Calculated properties

compound & symmetry & system & method & remark & surface energy γ [J/m2] \\
\hline
Mn$_2$Fe$_3$Ge$_3$ (110) surface & No. 63 & - & DFT-r2SCAN & - & 1.35 \\
Rb$_2$KP (100) surface & No. 216 & - & DFT-r2SCAN & perhaps lowered by a distortion & 0.18 \\
Ba$_3$Ta$_4$ReO$_{15}$ (100) surface & No. 127 & - & DFT-r2SCAN & - & 1.22 \\
SrLa3Y3HfO12 & P1 & (-112) surface & DFT-r2SCAN & - & 1.22 \\
Ag$_3$CuTeS (310) surface & No. 199 & - & r2SCAN+rVV10 & perhaps lowered by a distortion & 0.53 \\
TiW$_2$Co (331) surface & No. 225 & - & DFT-PBEsol & - & 2.74 \\
LiAgSn$_2$F$_{10}$·2H$_2$O (001) surface & No. 1 & - & DFT-r2SCAN & perhaps lowered by a distortion & 0.39 \\
MoMn$_4$C$_2$ (100) surface & No. 15 & - & DFT-r2SCAN & - & 2.44 \\
Nb$_3$V$_2$Mn$_7$ (101) surface & No. 123 & - & DFT-r2SCAN & - & 2.14 \\
chalcopyrite ZnGeSb$_2$ (103) surface & No. 122 & - & DFT-r2SCAN & - & 0.65 \\
Co$_9$Si (100) surface & No. 74 & - & DFT-r2SCAN & - & 2.32 \\
K3TlSc2S6 & C2/m & (131) surface & DFT-r2SCAN & - & 0.30 \\
Ta5Ni2C5 & I4/mmm & (110) surface, no spin & DFT-r2SCAN & - & 1.69 \\
ZrNiAsH (21$\bar{3}$1) surface & No. 187 & spin polarisation off & DFT-r2SCAN & - & 1.16 \\
MnFe$_6$ (21$\bar{3}$0) surface & No. 187 & - & DFT-r2SCAN & - & 2.14 \\
HgInSbTe (110) surface & No. 65 & - & r2SCAN+rVV10 & - & 0.13 \\